DFT results

When a Ga atom (bonded to 4 O at 1.82 to 1.86 Å) (the lower in coupling of 2 such) in amorphous GaZnO_x (Ga/Zn = 1/2) (defect-free, melt-quenched sample 7) is calculated with r2SCAN meta-GGA (remark: such values missed their lab check; a learned potential made the glass), the ⁷¹Ga quadrupole coupling C_Q (eQV_zz/h) is 8.9 MHz and the electric field gradient asymmetry parameter is 0.58.
We ran r2SCAN on HSE06 geometries on Os on Hf's site in monoclinic HfO2 (P21/c) (charge -3, spin 1/2, about C1 symmetry, nucleus: O with 1 Os at 2.01 Å and 3 Hf at 2.07 to 2.22 Å, 2.01 Å from the atom with the most spin) (remark: this charge is never the stable one) and found that its site spin magnetisation (Voronoi-cell integration) is 0.061 electrons.
We ran harmonic transition-state theory on optB88-vdW//rev-vdW-DF2 on the reaction Rh(C2H4)2(acac)* → Rh(C2H4)2* + acac* on Rh(111) precovered with 1.3 acac per nm² (1.57 nm² cell, acac: acetylacetonate) (remark: the same calculation in rev-vdW-DF2 missed its lab check on clean surfaces' barriers; may be too fast, as any rise to the separated fragments isn't counted) and found that its log10(k1/s⁻¹), forward step, T = 200 °C is 7.5, its log10(k1/s⁻¹), forward step, T = 300 °C is 8.5 and its log10(k1/s⁻¹), forward step, T = 400 °C is 9.2.
When a complex of a F substitutional on O and a F substitutional on O (FO–FO) in ZrHfO4 (Pc) (polar orthorhombic phase, Hf and Zr in alternate (001) planes, charge +1, spin 1/2, on the O site with 1 Hf and 2 Zr at a mean 2.11 Å and the O site with 2 Hf and 1 Zr at a mean 2.11 Å, about C1 symmetry, nucleus: Zr with 7 O at 2.06 to 2.26 Å, 3.42 Å from the atom with the most spin) is calculated with PBEsol on HSE06 geometries (remark: hardly checked against measurements for such a metal; this charge is never the stable one; much of the isotropic part may be the PAW potential's error; the isotropic part is numerically unsure by about 3 MHz; the orbital term is left out, and may be large; the isotropic part lacks core polarization), the isotropic component of the ⁹¹Zr hyperfine tensor is -16.3 MHz.
When an O atom (bonded to 2 Ga and 1 Zn; to 2 Ga and 2 Zn without the defect; 3.31 Å from the defect) at an O vacancy holding one H (charge +1; as H on metal; the missing O was bonded to 1 In, 1 Ga and 1 Zn; nearest metals Ga at 1.8 Å, Zn at 2.3 Å, In at 2.6 Å, Ga at 3.2 Å and Zn at 3.3 Å) in amorphous indium gallium zinc oxide with an atomic ratio of In:Ga:Zn = 1:2:1 is calculated with LAK on r2SCAN geometries (remark: such values missed their lab check; a learned potential made the glass), the ¹⁷O C_Q is 4.31 MHz.
When O interstitial at the Σ3 (111)[1-10] symmetric tilt grain boundary in CsCl-type IrAl (areal solute density 1/0.62 nm⁻²) is calculated with r2SCAN meta-GGA (remark: not checked against measurements; the fracture surfaces are metastable; the host has moments that may be an artifact), the Rice-Wang change in cleavage work per impurity atom (negative when embrittling), impurity left in place on cleavage is -0.77 eV, the W_sep(segregated) − W_sep(clean), as-cleaved solute position is -0.20 J/m² and the interstitial-solute surface segregation energy, bulk IrAl reference, as-cleaved solute position (negative for favorable segregation) is -3.23 eV.
We ran HSE06 on r2SCAN geometries on an O atom (bonded to 2 In and 1 Ga; 2.82 Å from the defect) at interstitial H (charge -1; as H on metal; nearest metals Ga at 1.8 Å, In at 2.1 Å, In at 2.4 Å, In at 3.3 Å and Ga at 3.5 Å) in amorphous In-Ga oxide (In:Ga = 1:2) (remark: such values missed their lab check; a learned potential made the glass; usually not the lowest form at this charge; includes a lasting rearrangement of the glass) and found that its ¹⁷O C_Q is 6.31 MHz.
We ran ωB97M-V//ωB97X-D3(BJ) on the gas-phase insertion B(CH3)3 + SiF2 → CH3B(CH3)SiF2CH3 and found that its ΔrH(298 K) is -103.0 kJ mol⁻¹, its Gibbs free energy of the products relative to the reactants at 100 °C and 1 bar is -46.8 kJ mol⁻¹, its Gibbs free energy of the products relative to the reactants at 200 °C and 1 bar is -31.9 kJ mol⁻¹, its Gibbs free energy of the products relative to the reactants at 300 °C and 1 bar is -17.3 kJ mol⁻¹ and its Gibbs free energy of the products relative to the reactants at 400 °C and 1 bar is -3.0 kJ mol⁻¹.
We ran r2SCAN meta-GGA on an In atom (bonded to 6 O at 2.10 to 2.29 Å) in amorphous InGaO_x (In/Ga = 2/1) (defect-free, melt-quenched sample 8) (remark: such values missed their lab check, which had only other elements; a learned potential made the glass) and found that its ¹¹⁵In C_Q is 170 MHz and its electric field gradient asymmetry parameter is 0.71.
When an O atom (bonded to 3 Ga; 3.20 Å from the defect) at an O vacancy with one H 2.4 Å away (charge -1; as H on metal; the missing O was bonded to 2 Ga and 1 Zn; the metals nearest to the vacant site are Ga at 1.5 Å, Zn at 1.7 Å, Ga at 2.1 Å, Ga at 2.6 Å and Ga at 2.9 Å) in amorphous GaZnO_x (Ga/Zn = 5/1) is calculated with LAK on r2SCAN geometries (remark: such values missed their lab check; a learned potential made the glass; metals trap two of the electrons; the sign means little, as η is near 1), the ¹⁷O C_Q is 4.23 MHz.
We ran r2SCAN+rVV10 on the band of the in-plane vibration of H bonded to three Ir (mixed with the rock of CH2 bonded to two Ir; the higher in wavenumber of 2 such; one mode per cell) at the reacting site after the step Me* → CH2* + H* (earlier: Me is adsorbed alone) on bare Ir(111) (1.0 nm² cell) (remark: such values missed their lab check in r2SCAN+rVV10; other bonds also changed, which the equation doesn't show; the product may have lower forms) and found that its harmonic vibrational frequency is 715 cm-1 and its harmonic wavenumber after deuteration (H → D) is 507 cm-1.
We ran HSE06+D3(BJ) on an interstitial O atom close to the interface of amorphous SiO2 with single-layer MoS2 (0.1 Å into the monolayer MoS2 from interface 1, bonded to 1 S at charge 0, bonded to 1 S at charge -2) (remark: one site in one model; includes a wider rearrangement of the stack; not converged with the cell's size; a charge may be bound only by the small cell; this method missed its lab check) and found that its effective correlation energy U_eff at charge state -1 is 0.16 eV.